DFT results

Crystal; System; Method; Remark; ¹¹⁵In quadrupolar coupling constant C_Q [MHz]
reduced-density amorphous InGaZnO4 (ρ = 5.53 g cm⁻³); "In atom (bonded to 5 O; to 6 O without the defect; 2.42 Å from the defect) at an O vacancy holding one H (charge +1; as H on metal; the missing O was bonded to 3 In and 1 Ga; nearest metals Ga at 1.9 Å, In at 2.3 Å, In at 2.4 Å, In at 2.5 Å and In at 3.0 Å)"; HSE06 on r2SCAN geometries; "such values missed their lab check, which had only other elements; a learned potential made the glass"; 237